Simulation summary

- SrCa3F8 (Pm-3m): PET-OMAD-S (machine-learned potential) formation energy referenced to the Fm-3m phases of CaF2 and SrF2 11.08 meV per atom